First-principles data

Crystal; Symmetry; System; Method; Remark; Result; experiment
LuPd3Au; P1; P1 order with 44% unlike pairs; PET-OMAD-S (machine-learned potential); -; "Voigt–Reuss–Hill shear modulus 46.36 GPa; E_Hill 125.5 GPa; Γ-point frequency of the computational cell's topmost phonon branch 165.0 1/cm; total energy with respect to the Cm-ordered phase 6.020 meV atom⁻¹; Poisson's ratio (Hill) 0.354; polycrystalline P-wave velocity 3.858 km s⁻¹"; -
tetragonal SrLi2Se2; I41/amd; -; SevenNet-0+D3(BJ) (machine-learned potential); -; "Voigt–Reuss–Hill shear modulus 15.39 GPa; E_Hill 40.53 GPa; single-crystal elastic constant C11 69.78 GPa; single-crystal elastic constant C12 11.83 GPa; single-crystal elastic constant C13 19.45 GPa; single-crystal elastic constant C33 96.02 GPa"; -
W8Re; I4/mmm; -; GFN1-xTB (tight binding); -; "Voigt–Reuss–Hill shear modulus 117.5 GPa; E_Hill 306.4 GPa; single-crystal elastic constant C11 379.1 GPa; single-crystal elastic constant C12 198.8 GPa; single-crystal elastic constant C13 203.1 GPa; single-crystal elastic constant C33 370.0 GPa"; -
tetragonal Ba4AsTe2I; I4/mmm; on the lattice of Ba4SbTe2I; PET-MAD-S 1.6 (machine-learned potential); -; "Voigt–Reuss–Hill shear modulus 15.09 GPa; E_Hill 37.09 GPa; single-crystal elastic constant C11 56.40 GPa; single-crystal elastic constant C12 7.64 GPa; single-crystal elastic constant C13 7.91 GPa; single-crystal elastic constant C33 46.02 GPa"; -
La2SnBr2; R-3m; -; PET-OMat-S+D3(BJ) (machine-learned potential); -; "Voigt–Reuss–Hill shear modulus 11.72 GPa; E_Hill 29.87 GPa; single-crystal elastic constant C11 49.24 GPa; single-crystal elastic constant C12 14.10 GPa; single-crystal elastic constant C13 14.34 GPa; single-crystal elastic constant C33 24.77 GPa"; -
Li4NiPtSe4; Cm; -; SevenNet-l3i5 (machine-learned potential); -; "Voigt–Reuss–Hill shear modulus 9.39 GPa; E_Hill 25.99 GPa; Poisson's ratio (Hill) 0.384; polycrystalline P-wave velocity 3.005 km s⁻¹; shear sound speed (polycrystalline) 1.306 km s⁻¹; Debye temperature from elastic wave velocities 167.5 K"; -
cubic Sr2LuFeO6; Fm-3m; -; HSE06 hybrid DFT; -; "Voigt–Reuss–Hill shear modulus 80.64 GPa; E_Hill 206.0 GPa; single-crystal elastic constant C11 303.9 GPa; single-crystal elastic constant C12 79.53 GPa; single-crystal elastic constant C44 64.50 GPa; largest local spin magnetic moment μ_spin 2.823 μ_B"; -
cubic Ca6Tl2O; Fm-3m; -; SevenNet-l3i5 (machine-learned potential); -; "Voigt–Reuss–Hill shear modulus 14.08 GPa; E_Hill 35.42 GPa; single-crystal elastic constant C11 36.80 GPa; single-crystal elastic constant C12 18.17 GPa; single-crystal elastic constant C44 18.58 GPa; Poisson's ratio (Hill) 0.258"; -
cubic Co2O3; Ia-3; -; MACE-MPA-0 (machine-learned potential); -; "Voigt–Reuss–Hill shear modulus 48.60 GPa; E_Hill 126.2 GPa; single-crystal elastic constant C11 176.7 GPa; single-crystal elastic constant C12 68.56 GPa; single-crystal elastic constant C44 45.25 GPa; Poisson's ratio (Hill) 0.299"; -
orthorhombic Hf4Fe3Pt; Pmmm; -; SevenNet-l3i5 (machine-learned potential); -; "Voigt–Reuss–Hill shear modulus 38.31 GPa; E_Hill 106.8 GPa; Poisson's ratio (Hill) 0.394; polycrystalline P-wave velocity 4.002 km s⁻¹; shear sound speed (polycrystalline) 1.671 km s⁻¹; Debye temperature from elastic wave velocities 222.0 K"; -
monoclinic Cu4CdSn; C2/m; -; PET-MAD-S 1.6 (machine-learned potential); -; "Voigt–Reuss–Hill shear modulus 35.04 GPa; E_Hill 94.65 GPa; Poisson's ratio (Hill) 0.351; polycrystalline P-wave velocity 4.085 km s⁻¹; shear sound speed (polycrystalline) 1.959 km s⁻¹; Debye temperature from elastic wave velocities 267.6 K"; -
orthorhombic Mg3RuPd2InPb2; Amm2; -; PET-MAD-S 1.6 (machine-learned potential); -; "Voigt–Reuss–Hill shear modulus 27.94 GPa; E_Hill 75.35 GPa; Poisson's ratio (Hill) 0.349; polycrystalline P-wave velocity 3.705 km s⁻¹; shear sound speed (polycrystalline) 1.786 km s⁻¹; Debye temperature from elastic wave velocities 222.8 K"; -
tetragonal Cs3RbS2; P-4m2; -; SevenNet-l3i5 (machine-learned potential); -; "Voigt–Reuss–Hill shear modulus 4.65 GPa; E_Hill 12.46 GPa; single-crystal elastic constant C11 18.91 GPa; single-crystal elastic constant C12 13.01 GPa; single-crystal elastic constant C13 6.75 GPa; single-crystal elastic constant C33 25.16 GPa"; -
orthorhombic Ti2Ag3Al3; Pmmm; -; MACE-MPA-0 (machine-learned potential); -; "Voigt–Reuss–Hill shear modulus 53.80 GPa; E_Hill 137.9 GPa; Poisson's ratio (Hill) 0.282; polycrystalline P-wave velocity 5.313 km s⁻¹; shear sound speed (polycrystalline) 2.928 km s⁻¹; Debye temperature from elastic wave velocities 381.2 K"; -
Ti2Rh2Co2ZnAl; Imma; -; MACE-MPA-0 (machine-learned potential); -; "Voigt–Reuss–Hill shear modulus 74.38 GPa; E_Hill 198.4 GPa; Γ-point frequency of the computational cell's topmost phonon branch 349.2 1/cm; total energy with respect to the P-4m2-ordered phase -23.11 meV atom⁻¹; Poisson's ratio (Hill) 0.334; polycrystalline P-wave velocity 6.119 km s⁻¹"; -
rhombohedral Co4Al3Si; R3; -; PET-OMat-S (machine-learned potential); -; "Voigt–Reuss–Hill shear modulus 83.82 GPa; E_Hill 216.3 GPa; single-crystal elastic constant C11 278.9 GPa; single-crystal elastic constant C12 112.7 GPa; single-crystal elastic constant C13 114.7 GPa; single-crystal elastic constant C33 304.5 GPa"; -
tetragonal PtPd3Fe4; I4/mmm; -; PET-OMat-S (machine-learned potential); -; "Voigt–Reuss–Hill shear modulus 121.4 GPa; E_Hill 256.8 GPa; single-crystal elastic constant C11 210.3 GPa; single-crystal elastic constant C12 62.01 GPa; single-crystal elastic constant C13 39.59 GPa; single-crystal elastic constant C33 175.9 GPa"; -
cubic CaB6; Pm-3m; -; r2SCAN meta-GGA; -; "Voigt–Reuss–Hill shear modulus 92.04 GPa; E_Hill 230.4 GPa; single-crystal elastic constant C11 451.8 GPa; single-crystal elastic constant C12 6.31 GPa; single-crystal elastic constant C44 46.00 GPa; Poisson's ratio (Hill) 0.252"; Young's modulus 451 GPa (CaB6 type)
rhombohedral CsBiTe2; R3m; -; PET-MAD-S 1.6 (machine-learned potential); -; "Voigt–Reuss–Hill shear modulus 12.76 GPa; E_Hill 32.74 GPa; single-crystal elastic constant C11 38.04 GPa; single-crystal elastic constant C12 16.41 GPa; single-crystal elastic constant C13 18.27 GPa; single-crystal elastic constant C33 45.61 GPa"; -
hexagonal Zn3N2; P63/mmc; -; DFT-LDA; -; "Voigt–Reuss–Hill shear modulus 65.87 GPa; E_Hill 174.9 GPa; single-crystal elastic constant C11 266.4 GPa; single-crystal elastic constant C12 157.8 GPa; single-crystal elastic constant C13 99.20 GPa; single-crystal elastic constant C33 279.0 GPa"; -
GaAl4BAs6; P3m1; -; GFN1-xTB (tight binding); -; "Voigt–Reuss–Hill shear modulus 29.20 GPa; E_Hill 77.51 GPa; single-crystal elastic constant C11 115.0 GPa; single-crystal elastic constant C12 57.44 GPa; single-crystal elastic constant C13 46.41 GPa; single-crystal elastic constant C33 142.9 GPa"; -
rhombohedral CaPt4In2Sn; R-3m; -; PET-OMat-S (machine-learned potential); doubtful: it relaxed to a cell whose proportions differ from the given one's by over 8%; "Voigt–Reuss–Hill shear modulus 16.15 GPa; E_Hill 45.35 GPa; single-crystal elastic constant C11 159.2 GPa; single-crystal elastic constant C12 120.7 GPa; single-crystal elastic constant C13 68.84 GPa; single-crystal elastic constant C33 59.80 GPa"; -
triclinic CdHgZn2S4; P1; -; Stillinger-Weber (force field); -; "Voigt–Reuss–Hill shear modulus 29.34 GPa; E_Hill 77.94 GPa; Γ-point frequency of the computational cell's topmost phonon branch 449.3 1/cm; total energy with respect to the I-4-ordered phase 5.698 meV atom⁻¹; Poisson's ratio (Hill) 0.328; polycrystalline P-wave velocity 4.640 km s⁻¹"; -
cubic Ag4InBi; F-43m; -; SevenNet-l3i5 (machine-learned potential); -; "Voigt–Reuss–Hill shear modulus 11.05 GPa; E_Hill 31.29 GPa; single-crystal elastic constant C11 70.43 GPa; single-crystal elastic constant C12 57.19 GPa; single-crystal elastic constant C44 15.58 GPa; Poisson's ratio (Hill) 0.415"; -